Computed values

When an In atom (bonded to 6 O at 2.10 to 2.61 Å) in amorphous oxide with a metal composition of In:Ga:Zn = 2:3:1 (quenched structure 7, no defects) is calculated with LAK on r²SCAN geometries (remark: such values missed their lab check, which had only other elements; a learned potential made the glass), the ¹¹⁵In C_Q is 155 MHz.
When an In atom (bonded to 5 O at 2.04 to 2.44 Å) in amorphous In-Ga mixed oxide with a molar In-to-Ga ratio of 3:1 (quenched structure 8, no defects) is calculated with r²SCAN with semicore states (remark: such values missed their lab check, which had only other elements; a learned potential made the glass), the ¹¹⁵In C_Q is 245 MHz.
When an In atom (bonded to 4 O; to 5 O without the defect; 2.86 Å from the defect) at an O vacancy holding two H (charge 0; as two H on metals; the missing O was bonded to 2 In and 1 Ga; nearest metals Ga at 1.9 Å, Ga at 2.7 Å, In at 2.9 Å, Ga at 3.2 Å and In at 3.3 Å) in amorphous In-Ga mixed oxide with a molar In-to-Ga ratio of 1:2 is calculated with LAK on r²SCAN geometries (remark: such values missed their lab check, which had only other elements; a learned potential made the glass), the ¹¹⁵In C_Q is -178 MHz.
When an In atom (bonded to 6 O; 2.73 Å from the defect) at interstitial H (charge -1; as a hydroxyl; nearest metals Ga at 2.5 Å, In at 2.7 Å, In at 3.0 Å, Ga at 3.1 Å and Zn at 3.1 Å) in amorphous In-Ga-Zn oxide (In:Ga:Zn = 1:2:1) is calculated with HSE06 on r²SCAN geometries (remark: such values missed their lab check, which had only other elements; a learned potential made the glass; it may ionize in a larger cell; metals trap two of the electrons, and in HSE06 such forms are almost never as stable as charge +1), the ¹¹⁵In C_Q is 163 MHz.
When an In atom (bonded to 6 O; 3.51 Å from the defect) at an O vacancy holding one H (charge -1; as H on metal; the missing O was bonded to 1 In and 3 Zn; nearest metals Zn at 1.7 Å, Zn at 1.9 Å, In at 2.0 Å, Zn at 2.1 Å and Zn at 3.3 Å) in amorphous oxide with a metal composition of In:Ga:Zn = 3:1:2 is calculated with HSE06 on r²SCAN geometries (remark: such values missed their lab check, which had only other elements; a learned potential made the glass; it may ionize in a larger cell; metals trap two of the electrons, and in HSE06 such forms are almost never as stable as charge +1), the ¹¹⁵In C_Q is -358 MHz.
We ran HSE06 on r²SCAN geometries on an In atom (bonded to 4 O; 3.46 Å from the defect) at an O vacancy (charge 0; the missing O was bonded to 3 In and 1 Zn; nearest metals Zn at 1.5 Å, In at 2.1 Å, In at 2.1 Å, In at 2.6 Å and In at 3.5 Å) in amorphous oxide with a metal composition of In:Ga:Zn = 2:1:1 (remark: such values missed their lab check, which had only other elements; a learned potential made the glass; it may ionize in a larger cell) and found that its ¹¹⁵In C_Q is -304 MHz.
We ran r²SCAN with semicore states on an In atom (bonded to 6 O at 2.09 to 2.40 Å) in amorphous oxide with a metal composition of In:Ga:Zn = 3:1:1 (quenched structure 6, no defects) (remark: such values missed their lab check, which had only other elements; a learned potential made the glass) and found that its ¹¹⁵In C_Q is -182 MHz.
We ran HSE06 on r²SCAN geometries on an In atom (bonded to 5 O; 3.30 Å from the defect) at an O vacancy (charge +2; the missing O was bonded to 2 In and 1 Zn; nearest metals Zn at 2.3 Å, In at 2.5 Å, In at 2.9 Å, Zn at 3.2 Å and In at 3.2 Å) in amorphous In-Zn mixed oxide with a molar In-to-Zn ratio of 5:1 (remark: such values missed their lab check, which had only other elements; a learned potential made the glass) and found that its ¹¹⁵In C_Q is 134 MHz.
We ran LAK on r²SCAN geometries on an In atom (bonded to 6 O at 2.12 to 2.41 Å) in In2O3 in the amorphous phase (quenched structure 6, no defects) (remark: such values missed their lab check, which had only other elements; a learned potential made the glass) and found that its ¹¹⁵In C_Q is 134 MHz.
We ran LAK on r²SCAN geometries on an In atom (bonded to 6 O at 2.04 to 2.24 Å) in amorphous oxide with a metal composition of In:Ga:Zn = 2:1:2 (quenched structure 6, no defects) (remark: such values missed their lab check, which had only other elements; a learned potential made the glass) and found that its ¹¹⁵In C_Q is -206 MHz.
We ran HSE06 on r²SCAN geometries on an In atom (bonded to 5 O; 3.93 Å from the defect) at an O vacancy (charge +2; the missing O was bonded to 1 In, 1 Ga and 2 Zn; nearest metals Zn at 1.9 Å, Zn at 2.2 Å, Ga at 2.4 Å, In at 2.6 Å and Zn at 3.1 Å) in amorphous In-Ga-Zn oxide (In:Ga:Zn = 5:1:6) (remark: such values missed their lab check, which had only other elements; a learned potential made the glass) and found that its ¹¹⁵In C_Q is -299 MHz.
When an In atom (bonded to 6 O; 2.53 Å from the defect) at interstitial H (charge +1; as a hydroxyl; nearest metals Zn at 2.4 Å, Zn at 2.4 Å, In at 2.5 Å, In at 2.6 Å and In at 2.7 Å) in amorphous oxide with a metal composition of In:Ga:Zn = 2:1:3 is calculated with LAK on r²SCAN geometries (remark: such values missed their lab check, which had only other elements; a learned potential made the glass; the sign means little, as η is near 1), the ¹¹⁵In C_Q is -160 MHz.
When an In atom (bonded to 6 O; 3.30 Å from the defect) at an O vacancy with one H 3.7 Å away (charge +1; as H on metal; the missing O was bonded to 3 In and 1 Zn; the metals nearest to the vacant site are Zn at 1.6 Å, In at 2.1 Å, In at 2.6 Å, Zn at 3.0 Å and In at 3.0 Å) in amorphous oxide with a metal composition of In:Ga:Zn = 5:1:3 is calculated with HSE06 on r²SCAN geometries (remark: such values missed their lab check, which had only other elements; a learned potential made the glass), the ¹¹⁵In C_Q is -104 MHz.
We ran LAK on r²SCAN geometries on an In atom (with a share of the trapped electrons; neighbours O at 2.13, 2.17 and 2.25 Å; nearest metal Zn at 2.65 Å; 4.25 Å from the defect) at interstitial H (charge -1; as a hydroxyl; nearest metals Zn at 2.4 Å, Zn at 2.5 Å, Zn at 2.5 Å, Zn at 2.6 Å and In at 3.0 Å) in amorphous In-Zn mixed oxide with a molar In-to-Zn ratio of 2:1 (remark: such values missed their lab check, which had only other elements; a learned potential made the glass; it may ionize in a larger cell; metals trap two of the electrons, and in HSE06 such forms are almost never as stable as charge +1; the sign means little, as η is near 1) and found that its ¹¹⁵In C_Q is 273 MHz and its electric field gradient asymmetry parameter is 0.96.
We ran DFT (r2SCAN) on an In atom (bonded to 5 O; 2.80 Å from the defect) at an O vacancy with one H 3.6 Å away (charge -1; as H on metal; the missing O was bonded to 2 In and 1 Ga; the metals nearest to the vacant site are Zn at 1.5 Å, In at 1.9 Å, Zn at 2.1 Å, Zn at 2.6 Å and Ga at 3.0 Å) in amorphous InGaZnO4 quenched at 270 K/ps (remark: such values missed their lab check, which had only other elements; a learned potential made the glass; metals trap two of the electrons, and in HSE06 such forms are almost never as stable as charge +1; includes a lasting rearrangement of the glass) and found that its ¹¹⁵In C_Q is 186 MHz and its electric field gradient asymmetry parameter is 0.31.
When an In atom (bonded to 6 O; 3.60 Å from the defect) at an O vacancy (charge +2; the missing O was bonded to 4 In; nearest metals In at 2.3 Å, In at 2.5 Å, In at 2.5 Å, In at 3.1 Å and In at 3.6 Å) in amorphous oxide with a metal composition of In:Ga:Zn = 10:1:1 is calculated with DFT (r2SCAN) (remark: such values missed their lab check, which had only other elements; a learned potential made the glass), the ¹¹⁵In C_Q is -190 MHz and the electric field gradient asymmetry parameter is 0.28.